Calculated properties

Task: estimate the r²SCAN+rVV10 with HSE06 band edges result for ML phosphorene in contact with W(100) (remark: the sheet didn't stay whole; this method failed a lab check: a barrier's change between two contacts, against spectra).
Answer: E_c − E_F at the interface 0.736 eV and E_F − E_v at the interface 0.781 eV

Task: estimate the r²SCAN+rVV10 with HSE06 band edges result for the Cu2ZnSnS4(100)/SrTiO3(100) heterojunction.
Answer: valence band discontinuity ΔE_v (positive if higher in Cu2ZnSnS4) 2.43 eV and conduction band discontinuity ΔE_c (positive if higher in Cu2ZnSnS4) 0.42 eV

Q: What does r²SCAN+rVV10 with HSE06 band edges give for the Er2O2Se(0001)/NbBO4(100) heterojunction (remark: 4f levels left out)?
A: The valence band discontinuity ΔE_v (positive if higher in Er2O2Se) is 2.91 eV and the conduction band discontinuity ΔE_c (positive if higher in Er2O2Se) is 1.58 eV.

Q: What does HSE06 + spin-orbit coupling give for GaAs0.375Sb0.625/In0.25Al0.75As0.6875Sb0.3125, (001) orientation, at the in-plane lattice constant of InAs0.125P0.875?
A: The conduction band discontinuity ΔE_c (positive if higher in In0.25Al0.75As0.6875Sb0.3125) is 0.385 eV, the valence band discontinuity ΔE_v (positive if higher in GaAs0.375Sb0.625) is 0.545 eV, the computed energy gap of GaAs0.375Sb0.625 is 0.632 eV and the computed energy gap of In0.25Al0.75As0.6875Sb0.3125 is 1.562 eV.

Task: estimate the r²SCAN+rVV10 result for LaYO3(100) deposited on Ag2SeO4(011).
Answer: ideal work of separation 1.24 J m-2, shortest nearest-neighbor distance across the interface 2.12 angstrom and interface dipole -0.12 eV

Task: estimate the r²SCAN+rVV10 with HSE06 band edges result for the Sr4As2O(001)/Si3Ge(110) [diamond structure (100)] heterojunction.
Answer: valence band discontinuity ΔE_v (positive if higher in Sr4As2O) -0.23 eV and conduction band discontinuity ΔE_c (positive if higher in Sr4As2O) 0.69 eV

Q: What does r²SCAN+rVV10 give for SnSe2 on ZrNI?
A: The binding energy between the layers is 13.51 meV/Å^2, the interlayer distance is 3.689 angstrom and the interface dipole is 0.053 eV.

Q: What does r²SCAN+rVV10 give for TaN(11-20) [P-6m2] deposited on CoSi2(111)?
A: The ideal work of separation is 3.13 J m-2, the shortest nearest-neighbor distance across the interface is 1.83 angstrom and the contact potential difference (CPD) is -0.60 eV.

Q: What does r2SCAN give for crystalline MoW on amorphous Al2O3 with 4.5 O/nm² between them (remark: a learned potential made the glass; this method failed its lab check)?
A: The effective work function of the metal on the dielectric is 4.471 eV.

Task: estimate the r2SCAN result for the interface between Hf3Rh5 and AlN(000-1).
Answer: γ_int 2.25 J m-2

Task: estimate the r²SCAN+rVV10 result for Ca2Ge(100) deposited on ScVO4(110).
Answer: ideal work of separation 1.33 J m-2, shortest nearest-neighbor distance across the interface 2.23 angstrom and interface dipole -2.58 eV

Task: estimate the r²SCAN+rVV10 result for the PbWO4(101) (scheelite structure)/Zr(0001) interface (remark: the interface didn't stay intact).
Answer: interfacial distance 0.82 angstrom

Q: What does r²SCAN+rVV10 with HSE06 band edges give for a MoSi2(001)/cubic La2O3(110) stack (remark: this method failed a lab check: a barrier's change between two metals on one substrate)?
A: The E_c − E_F at the interface is 1.79 eV and the E_F − E_v at the interface is 3.12 eV.

Task: estimate the r²SCAN+rVV10 result for the TiSi(001) (FeB structure)/Pd(111) interface.
Answer: interfacial distance 1.44 angstrom

Q: What does r²SCAN with hybrid band edges give for 4H-SiC with an a-Al2Be2O5 overlayer (remark: a learned potential made the glass)?
A: The valence band offset (VBO, hole barrier) is 3.079 eV.

Task: estimate the r2SCAN result for Zr2Rh on Si(001).
Answer: γ_int -0.65 J m-2

Task: estimate the r²SCAN+rVV10 result for Cu(110) deposited on La2SiO5(100) (remark: this method failed a lab check: work of separation).
Answer: ideal work of separation 1.11 J m-2

Q: What does r²SCAN+rVV10 give for ZrGe2(010) deposited on cubic GaN(110) (remark: this method failed a lab check: work of separation)?
A: The ideal work of separation is 2.21 J m-2.

Task: estimate the r²SCAN with HSE06 band edges result for TiSi on CdSe(10-10) (remark: this method failed a lab check: a barrier's change between two contacts on one III–V crystal; this method failed a lab check: a barrier's change between two nitrides or other such compounds on Si or Ge).
Answer: E_c − E_F at the interface -0.13 eV and E_F − E_v at the interface 1.55 eV

Task: estimate the HSE06 result for I-42d MgGeAs2(101) on I-42d MgGeP2(101), fit 2 (remark: this method missed its lab check).
Answer: valence band discontinuity ΔE_v (positive if higher in MgGeAs2) 0.54 eV and conduction band discontinuity ΔE_c (positive if higher in MgGeAs2) -0.02 eV

Q: What does r2SCAN give for SiO2/Si(001) interface with B substituted for Si, modeled with a dimer (1.69×10¹⁴ per cm²) (remark: includes band bending; an idealized interface; this method failed its lab check)?
A: The upward shift of the SiO2 band edges relative to silicon caused by the dopant is 0.64 eV.

Task: estimate the r²SCAN with HSE06 band edges result for the interface between α-FeSi2 and O-terminated diamond(100) (remark: this method failed its lab check).
Answer: E_c − E_F at the interface 3.58 eV and E_F − E_v at the interface 1.72 eV

Q: What does r2SCAN give for the interface between TiSi and Ge(111)?
A: The γ_int is 0.71 J m-2.

Task: estimate the r²SCAN+rVV10 result for orthorhombic SrZrO3(010) deposited on PbS(100).
Answer: ideal work of separation 1.30 J m-2, shortest nearest-neighbor distance across the interface 2.68 angstrom and interface dipole -0.65 eV